We ran r2SCAN+rVV10 on the band of the Si-O stretch of O bonded to Hf and Si (the lower in wavenumber of 2 such; one mode per cell) at the reacting site after the step O-H* + O-Hf(NEtMe)3* → (O)2Hf(NEtMe)2* + HNEtMe (earlier: Hf(NEtMe)4 binds at O-H and loses NEtMe as HNEtMe) on a-SiO2 with 4.1 surface OH sites per nm² (cell covering 1.5 square nanometres) (remark: not checked against measurements; one small patch, and a learned potential made the glass; the product may have lower forms) and found that its out-of-plane IR intensity per cell is 0.6 km/mol.
We ran DFT (PBEsol) on the band of the rock of CH3 bonded to Si (mixed with the wag of SiH2 bonded to C and Si; 2 modes per cell) at the reacting site after the step SiH3CH3(g) → SiH2CH3* + H* (at an adatom and the nearest rest atom (bare Si and bare Si)) on clean Si(111)-2×2 with adatoms (cell covering 1.5 square nanometres) (remark: not checked against measurements; the product may have lower forms; rough, from few k-points) and found that its total in-plane IR intensity per cell (both components added) is 51 km/mol.
When the band of the wag of NH2 bonded to two Si (one mode per cell) at the reacting site before the step N-MoF5* + NH3 → N-MoF4(NH2)* + HF (earlier: MoF6 binds at N-H and loses F as HF; one surface proton had also moved) on β-Si3N4(0001) with 6.0 NH2 and 6.0 NH per nm² (1.5 nm² cell) is calculated with DFT (PBEsol) (remark: not checked against measurements), the out-of-plane IR intensity per cell is 9.3 km/mol.